DFT results

Calculations on the reaction N(surface) + 3 HF(g) → 3 F(surface) + NH3(g) on GaN(10-10), with one F on each top Ga and one H on each top N, after replacing 3.0 N per nm² by 3 F each (0.99 nm² cell) with HSE06//r²SCAN+rVV10 (remark: not checked against measurements; a rebuilt layer, which a real surface needn't reach) yield a cumulative average reaction energy up to this coverage, starting from zero of -1.09 eV and a mean ΔE_rxn from 2.0 nm⁻² up to this coverage of -1.30 eV.